Compound	Case	Method	Remark	Result
gaseous SbMe3⁺	doublet, cation of: trimethylantimony	ωB97X-D3(BJ)	-	Hirshfeld charge q(Sb) 0.68 e; Hirshfeld charge per methyl ligand 0.11 e; Hirshfeld spin population on the Sb atom 0.71; Hirshfeld fragment spin population per methyl ligand 0.1
gaseous SbHF2	name: difluorohydridoantimony	ωB97X-D3(BJ)	-	Hirshfeld charge q(Sb) 0.58 e; Hirshfeld charge q(H) -0.06 e; q_Hirshfeld per F atom -0.26 e
gaseous SbH2Ph⁻	doublet, anion of: dihydrido(phenyl)antimony	ωB97X-D3(BJ)	the ion is at best metastable	Hirshfeld charge q(Sb) -0.23 e; lowest Hirshfeld charge q(H) of any H atom bonded only to the central Sb -0.18 e; highest Hirshfeld charge on a terminal H atom bonded to the central Sb -0.11 e; Hirshfeld charge on the phenyl ligand -0.48 e; Hirshfeld spin population on the Sb atom 0.57; lowest Hirshfeld spin population among terminal H ligands on the Sb center 0.03
gaseous SbF5⁺	doublet, cation of: antimony pentafluoride	ωB97X-D3(BJ)	-	Hirshfeld charge q(Sb) 1.19 e; lowest net atomic charge on F from Hirshfeld population analysis -0.09 e; maximum F partial atomic charge (Hirshfeld) 0.16 e; Hirshfeld spin population on the Sb atom 0.01; lowest Hirshfeld spin population (N_α − N_β) on one F atom 0.00; max. Hirshfeld spin on any one F atom 0.99